Calculated properties

At the MACE-MPA-0 (machine-learned potential) level, Ti2Ni12Si7 (No. 147) shows a Hill shear modulus of 58.36 GPa, a Young's modulus (Voigt–Reuss–Hill average) of 155.8 GPa, an elastic stiffness c11 of 247.3 GPa, an elastic stiffness c12 of 115.5 GPa, an elastic stiffness c13 of 138.8 GPa and an elastic stiffness c33 of 161.7 GPa.
According to PET-OMat-S (machine-learned potential), CaCuFeGe2 (No. 119) (remark: not the ground state) has a Hill shear modulus of 41.50 GPa, a Young's modulus (Voigt–Reuss–Hill average) of 106.6 GPa, an elastic stiffness c11 of 133.7 GPa, an elastic stiffness c12 of 42.67 GPa, an elastic stiffness c13 of 64.11 GPa and an elastic stiffness c33 of 133.0 GPa.
According to GGA-PBEsol, ordered LiLuPdSi0.5Ge0.5 (No. 160) has a Hill shear modulus of 47.96 GPa, a Young's modulus (Voigt–Reuss–Hill average) of 125.1 GPa, an elastic stiffness c11 of 184.0 GPa, an elastic stiffness c12 of 74.37 GPa and an elastic stiffness c13 of 60.76 GPa.
At the MACE-MPA-0 (machine-learned potential) level, InPb2 (No. 139) shows a Hill shear modulus of 7.90 GPa, a Young's modulus (Voigt–Reuss–Hill average) of 22.09 GPa, an elastic stiffness c11 of 50.76 GPa, an elastic stiffness c12 of 26.39 GPa, an elastic stiffness c13 of 32.33 GPa and an elastic stiffness c33 of 41.56 GPa.
At the MACE-MPA-0 (machine-learned potential) level, Cu2SnO4 (No. 12) shows a Hill shear modulus of 32.95 GPa, a Young's modulus (Voigt–Reuss–Hill average) of 87.59 GPa, a Poisson's ratio (Hill) of 0.329, a longitudinal wave speed c_L in a polycrystal of 4.654 km/s, a transverse acoustic velocity v_T in polycrystalline form of 2.348 km/s and a Debye temperature Θ_D from the average sound velocity of 339.6 K.
At the PET-OMAD-S (machine-learned potential) level, CaRu2BGe2 (No. 123) shows a Hill shear modulus of 89.26 GPa, a Young's modulus (Voigt–Reuss–Hill average) of 220.8 GPa, an elastic stiffness c11 of 350.3 GPa, an elastic stiffness c12 of 75.52 GPa, an elastic stiffness c13 of 47.27 GPa and an elastic stiffness c33 of 244.2 GPa.
At the PET-MAD-S 1.6 (machine-learned potential) level, Cu2CdSnTe4 (Pmm2) shows a Hill shear modulus of 16.03 GPa, a Young's modulus (Voigt–Reuss–Hill average) of 43.06 GPa, a Poisson's ratio (Hill) of 0.343, a longitudinal wave speed c_L in a polycrystal of 3.363 km/s, a transverse acoustic velocity v_T in polycrystalline form of 1.643 km/s and a Debye temperature Θ_D from the average sound velocity of 176.1 K.
According to PET-OMat-S+D3(BJ) (machine-learned potential), AgAuS (No. 1) (P1 order with 62% unlike pairs) has a Hill shear modulus of 6.71 GPa, a Young's modulus (Voigt–Reuss–Hill average) of 19.11 GPa, a highest Γ-point phonon frequency of the simulation cell of 404.1 cm^-1, a Poisson's ratio (Hill) of 0.424, a longitudinal wave speed c_L in a polycrystal of 2.471 km/s and a transverse acoustic velocity v_T in polycrystalline form of 0.897 km/s.
At the r²SCAN level, BiOF (R-3m) shows a Hill shear modulus of 36.11 GPa, a Young's modulus (Voigt–Reuss–Hill average) of 94.08 GPa, an elastic stiffness c11 of 150.0 GPa, an elastic stiffness c12 of 63.58 GPa and an elastic stiffness c13 of 50.97 GPa.
According to PET-OMat-S (machine-learned potential), Ce4Pt3AuIn2 (No. 38) has a Hill shear modulus of 32.78 GPa, a Young's modulus (Voigt–Reuss–Hill average) of 87.39 GPa, a Poisson's ratio (Hill) of 0.333, a longitudinal wave speed c_L in a polycrystal of 3.449 km/s, a transverse acoustic velocity v_T in polycrystalline form of 1.726 km/s and a Debye temperature Θ_D from the average sound velocity of 200.6 K.
According to SevenNet-l3i5 (machine-learned potential), LaGa2Sb (No. 123) has a Hill shear modulus of 19.44 GPa, a Young's modulus (Voigt–Reuss–Hill average) of 52.10 GPa, an elastic stiffness c11 of 75.02 GPa, an elastic stiffness c12 of 48.90 GPa, an elastic stiffness c13 of 42.47 GPa and an elastic stiffness c33 of 71.87 GPa.
According to SevenNet-0 (machine-learned potential), TaPd7 (No. 225) has a Hill shear modulus of 52.65 GPa, a Young's modulus (Voigt–Reuss–Hill average) of 144.4 GPa, an elastic stiffness c11 of 225.5 GPa, an elastic stiffness c12 of 167.2 GPa, an elastic stiffness c44 of 78.11 GPa and a Poisson's ratio (Hill) of 0.371.
At the BEEF-vdW level, CaZrTeO6 (P312) shows a Hill shear modulus of 44.02 GPa, a Young's modulus (Voigt–Reuss–Hill average) of 113.5 GPa, an elastic stiffness c11 of 210.0 GPa, an elastic stiffness c12 of 102.5 GPa and an elastic stiffness c13 of 43.89 GPa.
According to GGA-PBEsol, Li2HgSiSSe3 (No. 8) has a Hill shear modulus of 14.69 GPa, a Young's modulus (Voigt–Reuss–Hill average) of 39.14 GPa, a Poisson's ratio (Hill) of 0.333, a longitudinal wave speed c_L in a polycrystal of 3.554 km/s and a transverse acoustic velocity v_T in polycrystalline form of 1.779 km/s.
At the EAM (force field) level, Co2PtPd (Pmmm) shows a Hill shear modulus of 66.18 GPa, a Young's modulus (Voigt–Reuss–Hill average) of 180.6 GPa, a Poisson's ratio (Hill) of 0.365, a longitudinal wave speed c_L in a polycrystal of 4.809 km/s, a transverse acoustic velocity v_T in polycrystalline form of 2.220 km/s and a Debye temperature Θ_D from the average sound velocity of 317.0 K.
According to PET-OMat-S+D3(BJ) (machine-learned potential), CaGa2SSe3 (P1) has a Hill shear modulus of 14.62 GPa, a Young's modulus (Voigt–Reuss–Hill average) of 37.55 GPa, a Poisson's ratio (Hill) of 0.284, a longitudinal wave speed c_L in a polycrystal of 3.359 km/s, a transverse acoustic velocity v_T in polycrystalline form of 1.845 km/s and a Debye temperature Θ_D from the average sound velocity of 210.1 K.